Q: What does MACE-MPA-0 (machine-learned potential) give for GdInS2 in R-3m, rhombohedral?
A: The enthalpy of formation is -1.40 eV/atom.

Q: What does r2SCAN give for Co3CuAg4 in P4/mmm, tetragonal?
A: The enthalpy of formation is 0.35 eV/atom.